formula & space group & case & method & remark & substitutional energy [eV] \\
\hline
tetragonal Nb4O5 & P42/nmc & F dopant on an O site (F_{O}) (site 1 of 2), 1 in 20 & DFT-PBEsol & - & 0.13 \\
tetragonal MgSc4Ag5 & P4/mmm & Zr dopant on a Sc site (Zr_{Sc}) (site 2 of 2), 1 in 16 & PET-OMat-S (machine-learned potential) & - & 0.71 \\
tetragonal ferric vanadate & I-4m2 & Zr dopant on a vanadium site (Zr_{V}), 1 in 4 & DFT (r2SCAN) & doubtful: the cell isn't fully relaxed & 0.33 \\
hexagonal titanium monoxide & P-62m & Pt dopant on a Ti site (Pt_{Ti}) (6-fold site), 1 in 18 & hybrid DFT (HSE06) & - & 6.80 \\
A15 Nb3Sn & Pm-3n & Sr substituting for Nb, 1 in 24 & AM05 & doubtful: it includes the strain energy of another functional's geometry & 3.01 \\
δ′-dititanium nitride & - & W dopant on a Ti site (W_{Ti}), 1 in 20 & DFT-PBEsol & - & 1.56 \\
tetragonal HfCu4Zn4 & I4/mmm & In dopant on a Zn site (In_{Zn}), 1 in 12 & MS0 & doubtful: it includes the strain energy of another functional's geometry & 0.37 \\
Y3Ni6Al2 & Im-3m & La substituting for Y, 1 in 12 & DFT-PBEsol & - & 0.61 \\
trigonal Nb2CSSe & P3m1 & N dopant on a C site (N_{C}), 1 in 7 & PET-MAD-S 1.6 (machine-learned potential) & doubtful: it includes the strain energy of another functional's geometry & -0.98 \\
fluorite-type PtAl2 & Fm-3m & W substituting for Pt, 1 in 8 & hybrid DFT (HSE06) & - & 5.62 \\
TiTaV2Ge2 & P4mm & Sc substituting for Ta, 1 in 4 & r2SCAN+SOC & - & -0.74 \\
hexagonal Sr5Bi3 & P63/mcm & Y dopant on a Sr site (Y_{Sr}) (3-fold site), 1 in 20 & PET-MAD-S 1.6 (machine-learned potential) & - & 0.93 \\
monoclinic Na2AcSbTe4 & P2/m & Bi dopant on a Te site (Bi_{Te}) (next to 2 Ac, 3 Na and 1 Sb), 1 in 16 & DFT-PBEsol & - & 2.15 \\
pyrite-type SiN2 & - & As dopant on a Si site (As_{Si}), 1 in 8 & DFT-PBEsol & - & 5.73 \\
cubic ZrFe4Au & F-43m & Al dopant on a Fe site (Al_{Fe}), 1 in 16 & OFR2 & doubtful: it includes the strain energy of another functional's geometry & -0.61 \\
orthorhombic ZrGe2Si3N8 & Imm2 & O dopant on a N site (O_{N}) (next to 1 Ge and 3 Si), 1 in 16 & hybrid DFT (HSE06) & doubtful: it includes the strain energy of another functional's geometry & -0.68 \\
Mo3ReSe8 & Imm2 & P substituting for Se (site 4 of 4), 1 in 16 & DFT (r2SCAN) & doubtful: it includes the strain energy of another functional's geometry & -0.14 \\
tetragonal BaV2P2 & I4/mmm & Mo dopant on a vanadium site (Mo_{V}), 1 in 10 & DFT (r2SCAN) & - & 0.40 \\
Cd4Zn2Se5Te & P3m1 & P substituting for Se (site 2 of 5), 1 in 15 & DFT (r2SCAN) & - & 1.99 \\
Ni2AgIn & P-3m1 & Sn substituting for In (6-fold site), 1 in 9 & hybrid DFT (HSE06) & doubtful: it includes the strain energy of another functional's geometry & -0.52 \\
orthorhombic Sr2Pt4GaAl3 & C222 & La dopant on a Sr site (La_{Sr}), 1 in 6 & DFT (r2SCAN) & - & -0.59 \\
tetragonal cobalt distannide & I4/mcm & Rh dopant on a Co site (Rh_{Co}), 1 in 8 & SevenNet-0 (machine-learned potential) & - & -1.04 \\
orthorhombic Ag2PO4 & Fddd & As dopant on a P site (As_{P}), 1 in 6 & DFT (r2SCAN) & doubtful: it includes the strain energy of another functional's geometry & 3.97 \\
monoclinic In3Ga3P2Sb4 & Cm & Pb dopant on an In site (Pb_{In}) (site 1 of 3), 1 in 9 & mBEEF & doubtful: it includes the strain energy of another functional's geometry & 0.83 \\